DFT results

At the HSE06-D3//r2SCAN+rVV10 level, 1,3-diisopropyltriazene adsorbed on α-cristobalite SiO2(101) with 4.9 single silanols per nm² (molecularly adsorbed at 0.61 per nm²) (remark: the same calculation in r2SCAN+rVV10 missed its lab check) shows an electronic adsorption energy ΔE_ads, exothermic negative of -1.08 eV.
According to r2SCAN+rVV10, SiH3(NiPr2) adsorbed on amorphous Al2O3 with 7.2 F per nm² (coverage 0.90 per nm², intact) (remark: not checked against measurements; one small patch, and a learned potential made the glass; the surface is metastable, as it has a lower form; a bond of the surface opens) has an electronic adsorption energy ΔE_ads, exothermic negative of -1.28 eV.
According to rev-vdW-DF2//r2SCAN+rVV10, HfI4 adsorbed on Si(100)-(2×1), with one H on each dimer atom (coverage 0.85 per nm², intact) (remark: not checked against measurements) has an electronic adsorption energy ΔE_ads, exothermic negative of -0.47 eV.
According to HSE06-D3//r2SCAN+rVV10, clean In₀.₅Ga₀.₅As(110) with adsorbed SiH₄ (molecularly adsorbed at 0.69 per nm²) (remark: the same calculation in r2SCAN+rVV10 missed its lab check; the alloy is an ordered stand-in) has an electronic adsorption energy ΔE_ads, exothermic negative of -0.45 eV.
At the ωB97M-V//r2SCAN+rVV10 level, Ti(NMe2)4 adsorbed on hydroxylated anatase TiO2(001), with 4.7 terminal OH per nm² (molecularly adsorbed at 0.78 per nm²) (remark: not checked against measurements; the real surface's reconstruction is left out; at best metastable, as a reacted form is lower in r2SCAN+rVV10) shows an electronic adsorption energy ΔE_ads, exothermic negative of -1.67 eV.
According to r2SCAN+rVV10//rev-vdW-DF2, Zn(Me-amd)(C2H5) adsorbed on Ni(111) (Me-amd: N,N'-dimethylacetamidinate) (remark: the same calculation in rev-vdW-DF2 missed its lab check; some starts fell apart, so it may be short-lived) has an adsorbate binding energy (negative = attractive) of -2.89 eV and an energy of formation from Zn(s), CH₄(g), NH₃(g) and H₂(g) of 4.62 eV.
According to r2SCAN+rVV10, H2S adsorbed on GaAs(110), with one OH on each top Ga and one H on each top As (coverage 0.74 per nm², intact) (remark: not checked against measurements; the surface is metastable, as it has a lower form; at best metastable, as a reacted form is lower in r2SCAN+rVV10) has an electronic adsorption energy ΔE_ads, exothermic negative of -0.43 eV.
According to RPBE//rev-vdW-DF2, CH3N(CH3)CH2C(CH3)O adsorbed on Ni/Si-terminated NiSi(111) precovered with 10.4 O per nm² (1.16 nm² cell) (remark: the same calculation in rev-vdW-DF2 missed its lab check on clean surfaces; the surface itself rearranges; the layer rearranges into a lower form than its reference; the layer has a lower arrangement that the search missed; the search may have missed a lower arrangement of the layer; may include a further rebuilding of the surface) has an adsorbate binding energy (negative = attractive) of -1.34 eV and an adsorption energy difference from the bare surface (positive if weaker) of -0.36 eV.
At the optB88-vdW//rev-vdW-DF2 level, Si-terminated hexagonal MoSi₂(101̄1) with adsorbed SiHI₃ (remark: the same calculation in rev-vdW-DF2 missed its lab check) shows an adsorbate binding energy (negative = attractive) of -0.83 eV and a formation energy w.r.t. HI(g) + SiH₄(g) + H₂(g) of -2.89 eV.
According to r2SCAN+rVV10//rev-vdW-DF2, Al(C₂H₅)₂F adspecies on the Al termination of Al₃Ta(110) (remark: the same calculation in rev-vdW-DF2 missed its lab check) has an adsorbate binding energy (negative = attractive) of -2.01 eV and an energy of formation from Al(s), CH₄(g), HF(g) and H₂(g) of -0.18 eV.
According to optB88-vdW//rev-vdW-DF2, N2 adsorbed on Mo(110) precovered with 7.1 NH per nm² (1.12 nm² cell) (remark: the same calculation in rev-vdW-DF2 missed its lab check on clean surfaces; the layer has a lower arrangement that the search missed; the search may have missed a lower arrangement of the layer) has an adsorbate binding energy (negative = attractive) of -0.95 eV and an adsorption energy difference from the bare surface (positive if weaker) of 0.55 eV.
According to rev-vdW-DF2, an Al(C₂H₅)₂I adsorbate on γ-phase TiAl(110) with Al termination (remark: this method missed its lab check; some starts fell apart, so it may be short-lived) has an adsorbate binding energy (negative = attractive) of -1.48 eV and an energy of formation from Al(s), CH₄(g), HI(g) and H₂(g) of 0.35 eV.
According to r2SCAN+rVV10, SiF2 adsorbed on bare Ir(111) (coverage 0.98 per nm², intact) (remark: this method missed its lab check) has an electronic adsorption energy ΔE_ads, exothermic negative of -3.67 eV.
At the r2SCAN+rVV10//rev-vdW-DF2 level, SiCl₄ on Rh(111) (remark: the same calculation in rev-vdW-DF2 missed its lab check; the slab's lower magnetic state isn't used) shows an adsorbate binding energy (negative = attractive) of -0.79 eV and a formation energy w.r.t. HCl(g) + SiH₄(g) + H₂(g) of -4.11 eV.
According to ωB97M-V//r2SCAN+rVV10, NH₃ adsorbed on germanium (100)-(2×1) terminated with one Cl per dimer atom (molecularly adsorbed at 0.78 per nm²) (remark: not checked against measurements) has an electronic adsorption energy ΔE_ads, exothermic negative of -0.44 eV.
At the r2SCAN+rVV10//rev-vdW-DF2 level, H₂(ads) on Al₃Sc(111) with Al/Sc termination (remark: the same calculation in rev-vdW-DF2 missed its lab check) shows an adsorbate binding energy (negative = attractive) of -0.30 eV.
At the RPBE-D3//r2SCAN+rVV10 level, Al(NMe2)3 adsorbed on hydroxylated monoclinic ZrO2(-111), with 4.5 bridging OH per nm² (coverage 0.75 per nm², intact) (remark: not checked against measurements; counts from the monomer, though the vapour can be largely dimers; a bond of the surface opens) shows an electronic adsorption energy ΔE_ads, exothermic negative of -2.97 eV.
According to r2SCAN+rVV10, SiMe3(OEt) adsorbed on Si0.5Ge0.5(100)-(2×1), with one H on each dimer atom (molecularly adsorbed at 0.82 per nm²) (remark: not checked against measurements; one random arrangement of the alloy) has an electronic adsorption energy ΔE_ads, exothermic negative of -0.42 eV.
According to rev-vdW-DF2, acetone adsorbed on bare NiAl(110) (molecularly adsorbed at 1.08 per nm²) (remark: the same calculation in r2SCAN+rVV10 missed its lab check) has an electronic adsorption energy ΔE_ads, exothermic negative of -0.81 eV.
According to RPBE-D3//r2SCAN+rVV10, trisilylamine adsorbed on a free sheet of graphene (molecularly adsorbed at 0.77 per nm²) (remark: not checked against measurements) has an electronic adsorption energy ΔE_ads, exothermic negative of -0.49 eV.
At the r2SCAN+rVV10//rev-vdW-DF2 level, CO adsorbed on Si-terminated NiSi2(111) (remark: the same calculation in rev-vdW-DF2 missed its lab check) shows an adsorbate binding energy (negative = attractive) of -0.31 eV and a formation energy w.r.t. CH₄(g) + H₂O(g) + H₂(g) of 2.76 eV.
According to HSE06-D3//r2SCAN+rVV10, BF₃/hydroxylated bixbyite Y₂O₃(111), bridging OH density 3.1 nm⁻² (molecularly adsorbed at 0.52 per nm²) (remark: not checked against measurements) has an electronic adsorption energy ΔE_ads, exothermic negative of -3.05 eV.
According to rev-vdW-DF2, clean RuAl(110) with adsorbed H₂S (molecularly adsorbed at 1.00 per nm²) (remark: the same calculation in r2SCAN+rVV10 missed its lab check; at best metastable, as a reacted form is lower in r2SCAN+rVV10) has an electronic adsorption energy ΔE_ads, exothermic negative of -1.14 eV.
At the rev-vdW-DF2//r2SCAN+rVV10 level, hydroxylated monoclinic HfO₂(001) (7.6 bridging OH per nm²) with adsorbed TiCl₄ (molecularly adsorbed at 0.95 per nm²) (remark: not checked against measurements) shows an electronic adsorption energy ΔE_ads, exothermic negative of -1.72 eV.
At the r2SCAN+rVV10 level, clean TiN(100) with adsorbed CH₃ (molecularly adsorbed at 0.86 per nm²) (remark: this method missed its lab check) shows an electronic adsorption energy ΔE_ads, exothermic negative of -1.87 eV.
According to RPBE//rev-vdW-DF2, cyclo[CH2CH2CH2CHCH] adsorbed on Ru(10-11) (remark: the same calculation in rev-vdW-DF2 missed its lab check) has an adsorbate binding energy (negative = attractive) of -0.50 eV and a formation energy w.r.t. CH₄(g) + H₂(g) of 4.87 eV.
At the RPBE-D3//r2SCAN+rVV10 level, AlMe2Cl adsorbed on 4H-SiC(0001), with one OH on each top Si atom (molecularly adsorbed at 1.02 per nm²) (remark: not checked against measurements; an idealized termination; counts from the monomer, though the vapour can be largely dimers) shows an electronic adsorption energy ΔE_ads, exothermic negative of -0.76 eV.
According to rev-vdW-DF2, SiCl3CH3 adsorbed on Si-terminated tetragonal WSi2(112) (remark: this method missed its lab check) has an adsorbate binding energy (negative = attractive) of -0.44 eV and a formation energy w.r.t. CH₄(g) + SiH₄(g) + HCl(g) + H₂(g) of -2.82 eV.
At the rev-vdW-DF2 level, SiI₃N(CH₃)₂ adsorbed on C49 TiSi₂(021) with Si termination (a < c < b setting) (remark: this method missed its lab check; some starts fell apart, so it may be short-lived) shows an adsorbate binding energy (negative = attractive) of -0.91 eV and a formation energy against CH₄(g), NH₃(g), SiH₄(g), HI(g) and H₂(g) of -1.57 eV.
According to RPBE//rev-vdW-DF2, SiBr3I adsorbed on Si-terminated ZrSi2(021) (axes c < a < b) (remark: the same calculation in rev-vdW-DF2 missed its lab check) has an adsorbate binding energy (negative = attractive) of 0.14 eV and a formation energy w.r.t. HBr(g) + SiH₄(g) + HI(g) + H₂(g) of -2.41 eV.
According to RPBE-D3//r2SCAN+rVV10, SiMe3(NMe2) adsorbed on a free monolayer of MoS2 (coverage 0.72 per nm², intact) (remark: not checked against measurements) has an electronic adsorption energy ΔE_ads, exothermic negative of -0.61 eV.
At the r2SCAN+rVV10 level, tBuCOOH adsorbed on bare θ-TaN(0001), ending in Ta (molecularly adsorbed at 1.12 per nm²) (remark: this method missed its lab check; the surface is metastable, as it has a lower form; at best metastable, as a reacted form is lower in r2SCAN+rVV10) shows an electronic adsorption energy ΔE_ads, exothermic negative of -3.06 eV.